First-principles data

PbGe₂SnTe₅ (P3m1, trigonal) (P3m1 order with 10% unlike pairs) was studied in PET-MAD-S 1.6 (machine-learned potential) (remark: doubtful: it includes the strain energy of another functional's geometry), where its energy of formation equals -0.16 eV per atom.
ZnCdAl₄Se₈ (C2, monoclinic) was studied in DFT (r2SCAN), where its lattice constant a equals 8.032 Å, its lattice constant b equals 10.87 Å, its lattice constant c equals 8.044 Å, its density equals 4.339 g/cm³, its mean distance to the nearest neighbour equals 2.419 Å and its β of the conventional cell equals 90.04 °.
BaCaTiZrO₆ (F-43m, cubic) was studied in DFT (r2SCAN), where its energy of formation equals -3.48 eV per atom.
ordered Cd₀.₅Zn₀.₅Te (P-4m2, tetragonal) (-1.5% uniaxial strain along [100]) was studied in DFT-PBEsol, where its energy relative to the unstrained cell equals 1.208 meV/atom and its uniaxial stress, positive in tension equals -0.772 GPa.
NbNF (Cmmm, orthorhombic) was studied in MACE-MPA-0 (machine-learned potential), where its shear modulus (Hill average) equals 57.45 GPa and its Young's modulus (Hill average) equals 149.6 GPa.
A free-standing 2D crystal of BiSc₃Se₂Te₄ was studied in DFT (LDA), where its calculated smallest direct gap equals 0.695 eV.
Within DFT (r2SCAN), RbAuSe (Cmcm, orthorhombic) (+4.5% biaxial strain in the (001) plane) is found to have a calculated band gap of 2.08 eV.
ScLaO₃ (C2/c, monoclinic) was studied in DFT-PBEsol (remark: doubtful), where its mean electron mass equals 1.22 electron masses.
Within PET-OMat-S (machine-learned potential), TiNbTa2Si8 (C222) (-3.6% biaxial strain in the (010) plane) is found to have a volume of 13.9 Å³ per atom.
Within DFT-PBE, CoPtCu (P3m1, trigonal) (+4.5% biaxial strain in the (0001) plane, other dimensions held) is found to have a mean distance to the nearest neighbour of 2.614 Å, a shortest distance from Co to its first shell of neighbours of 2.590 Å and a longest distance from Co to its first shell of neighbours of 2.796 Å.
Ba₂LuNbO₆ (Fm-3m, cubic) was studied in PBE0, where its calculated band gap equals 5.16 eV.
Within DFT-PBE, RbWN2F (P4/mmm) is found to have a density of states within about 0.2 eV of the Fermi level of 0.343 states/eV per atom.
Within DFT (LDA), MgGe2O4 (Imma) is found to have a mean electron mass of 0.55 electron masses.
WMoSe₂Te₂ (P-6m2, hexagonal) (-1.2% biaxial strain in the (0001) plane) was studied in DFT (LDA), where its energy relative to the unstrained cell equals 4.188 meV/atom and its mean in-plane stress, positive in tension equals -2.578 GPa.
Within mBJ, Ca4SnPbO8 (P2/m) (-3% biaxial strain in the (100) plane) is found to have a mean electron mass of 0.73 electron masses.
In2Ga2AlP5 (C222) was studied in PET-OMat-S+D3(BJ) (machine-learned potential), where its longitudinal speed of sound in a polycrystal equals 5.567 km/s, its transverse speed of sound in a polycrystal equals 3.086 km/s and its elastic Debye temperature equals 364.0 K.
Within DFT-PBE, Fe₂PtPdNi₈ (Pm, monoclinic) (-4.5% uniaxial strain along [001]) is found to have a lattice constant a of 5.114 Å, a lattice constant b of 3.699 Å, a lattice constant c of 7.743 Å, a density of 10.37 g/cm³, a mean distance to the nearest neighbour of 2.423 Å and a shortest distance from Pt to its first shell of neighbours of 2.512 Å.
Ni₃Zn (Pm-3m, cubic) was studied in DFT (LDA), where its elastic Debye temperature equals 434.5 K.
Fe₉CoPt₂ (P2/m, monoclinic) (+1.2% shear strain between [001] and [010]) was studied in PET-OMat-S (machine-learned potential), where its energy relative to the unstrained cell equals 0.505 meV/atom and its shear stress equals 1.062 GPa.
Within PET-OMat-S (machine-learned potential), Co₂Pt₃PdSi₃ (Amm2, orthorhombic) is found to have a volume of 13.8 Å³ per atom.
Within PET-OMAD-S (machine-learned potential), CdPbAs₂ (Aem2, orthorhombic) is found to have a bulk modulus of 45 GPa.
Within MACE-MPA-0 (machine-learned potential), cubic RbPbBr₃ (Pm-3m, cubic) (at 6 GPa) is found to have a volume of 34.7 Å³ per atom.
Within PET-OMat-S (machine-learned potential), Ag2NiSn (Pmn21) (-2.4% biaxial strain in the (010) plane) is found to have a volume of 17.0 Å³ per atom.
Within PET-MAD-S 1.6 (machine-learned potential), ordered Sn₀.₁₂₅Si₀.₈₇₅ (P3m1, trigonal) (+2% biaxial strain in the (0001) plane) is found to have a volume of 22.5 Å³ per atom.